Computed values

| formula | case | functional | remark | ΔE_ads for the molecularly adsorbed state (negative = stable) [eV] |
|---|---|---|---|---|
| amorphous HfO2 with 6.7×10¹⁴ OH/cm² | diethylzinc adsorbed on a full inhibitor layer of (dimethylamino)trimethylsilane (bound by SiMe3(NMe2) + H* → SiC3H9* + C2H7N; 2.5 per nm²), surface cell area 1.19 nm² | optB88-vdW//r2SCAN+rVV10 | not checked against measurements; one patch of a glass that a learned potential made | -0.71 |
| (0001) facet of hexagonal La2O3 bearing 10.0 hydroxyl (OH) groups per square nanometer | tricarbonyl(trimethylenemethane)ruthenium adsorbed on a full inhibitor layer of aniline (bound by aniline + OH* → C6H6N* + H2O; 3.3 per nm²), surface cell area 1.20 nm² | rev-vdW-DF2//r2SCAN+rVV10 | not checked against measurements; includes a rearrangement of the surface; the slab has a lower form; the surface has many forms, and lower ones may exist | -0.63 |
| amorphous Al2O3 with 7.2×10¹⁴ OH/cm² | (cyclopentadienyl)indium adsorbed on a full inhibitor layer of (dimethylamino)trimethylsilane (bound by SiMe3(NMe2) + H* → SiC3H9* + C2H7N; 2.7 per nm²), surface cell area 1.11 nm² | optB88-vdW//r2SCAN+rVV10 | not checked against measurements; one patch of a glass that a learned potential made; the slab has a lower form | -0.73 |
| Pt(111) (clean surface) | H2O adsorbed on a full inhibitor layer of bis(dimethylamino)dimethylsilane (bound by SiMe2(NMe2)2 → SiC6H17N2* + ½ H2; 1.2 per nm²), surface cell area 1.67 nm² | RPBE//r2SCAN+rVV10 | r2SCAN+rVV10 missed its lab check on layers' densities and losses | -0.13 |
| distorted cubic TaN(100), bare | HfCl4 adsorbed on a full inhibitor layer of (dimethylamino)trimethylsilane (bound by SiMe3(NMe2) → SiC5H14N* + ½ H2; 1.9 per nm²), less one molecule per cell,, surface cell area 1.54 nm² | r2SCAN+rVV10 | not checked against measurements; its electronic state is in doubt; the ideal slab's distortion is peculiar to this cell | -3.27 |
| clean TiN(100) | bis(ethylcyclopentadienyl)ruthenium adsorbed on a full inhibitor layer of 1-octanethiol (bound by OctSH → C8H17S* + ½ H2; 5.6 per nm²), surface cell area 1.78 nm² | rev-vdW-DF2//r2SCAN+rVV10 | not checked against measurements; its electronic state is in doubt | -0.43 |
| amorphous SiO2 with 4.1×10¹⁴ OH/cm² | dicarbonyl(cyclopentadienyl)cobalt adsorbed on a full inhibitor layer of bis(dimethylamino)dimethylsilane (bound by SiMe2(NMe2)2 + H* → SiC4H12N* + C2H7N; 2.1 per nm²), less one molecule per cell,, surface cell area 1.45 nm² | optB88-vdW//r2SCAN+rVV10 | not checked against measurements; one patch of a glass that a learned potential made; the reference layer relaxed to a lower form; the slab has a lower form | -0.87 |
| amorphous Si3N4 with 4.3 NH2 and 4.3 NH per nm², carrying the product of Ru(PhEt)(Et-chd) → Ru(PhEt)* + Et-chd | H2 adsorbed, surface cell area 1.16 nm² | rev-vdW-DF2//r2SCAN+rVV10 | not checked against measurements; includes a rearrangement of the surface; one patch of a glass that a learned potential made; the precursor's own reaction is doubtful; the reference surface relaxed to a lower form; the slab has a lower form | 0.06 |